cubic double perovskite strontium aluminum niobate, gold dopant on an aluminum site, substituted fraction x = 1/4
functional: MS-PBEl
remark: doubtful: it includes the strain energy of another functional's geometry
substitution energy: 10.18 eV

hexagonal MoMgN2 (P6_3/mmc, hexagonal), gold dopant on a magnesium site, substituted fraction x = 1/8
functional: r2SCAN+rVV10
remark: doubtful: it includes the strain energy of another functional's geometry
substitution energy: 7.35 eV

tetragonal LuSi2NbO8 (I-4, tetragonal), germanium dopant on a silicon site (site 2 of 2), substituted fraction x = 1/8
functional: DFT-r2SCAN
substitution energy: 3.49 eV

rhombohedral Al5NiTi (R3m, rhombohedral), zirconium dopant on a titanium site, substituted fraction x = 1/4
functional: DFT-r2SCAN
substitution energy: 0.35 eV

pyrite-type GeN2 (Pa-3, cubic), tellurium dopant on a germanium site, substituted fraction x = 1/8
functional: PET-OMat-S+D3(BJ) (machine-learned potential)
substitution energy: 4.47 eV

rhombohedral AlInPSb (R3m, rhombohedral), magnesium dopant on an indium site (next to 4 Sb), substituted fraction x = 1/8
functional: r2SCAN+D3(BJ)
substitution energy: -0.58 eV

Ga2Al2As3Sb (P3m1), Be substituting for Al (site 2 of 2), 1 in 8
functional: PET-OMAD-S (machine-learned potential)
substitution energy: 0.76 eV

post-perovskite calcium iridate, sulfur dopant on an oxygen site (4-fold site), substituted fraction x = 1/18
functional: SevenNet-l3i5 (machine-learned potential)
substitution energy: 3.31 eV

monoclinic AlCdCuTe3 (Cm, monoclinic), manganese dopant on a copper site, substituted fraction x = 1/6
functional: DFT-PBEsol
remark: doubtful
substitution energy: 1.13 eV

monoclinic GaInSSe (C2/m, monoclinic), aluminum dopant on a gallium site, substituted fraction x = 1/6
functional: DFT (LDA)
remark: doubtful: it includes the strain energy of another functional's geometry
substitution energy: -0.57 eV

chalcopyrite CuBSe2, tellurium dopant on a copper site, substituted fraction x = 1/10
functional: DFT-HSE06
substitution energy: 4.01 eV

rhombohedral SrSnO3 (strontium stannate) (R-3c, rhombohedral), lead dopant on a tin site, substituted fraction x = 1/8
functional: DFT-PBEsol
substitution energy: 2.81 eV